DD-PBE0 run on cesium hexafluorobromate (R-3m), -1.5% [0001] uniaxial strain finished: calculated smallest direct gap = 7.758 eV
AM05 run on strontium nitride chloride (Fd-3m) finished: calculated smallest direct gap = 1.378 eV
DD-RSH-CAM run on PbAs2S4 (R-3m) finished: calculated smallest direct gap = 1.281 eV
r²SCAN run on PtI2Br (C2/c), under biaxial strain of +1% in the (001) plane finished: calculated smallest direct gap = 0.347 eV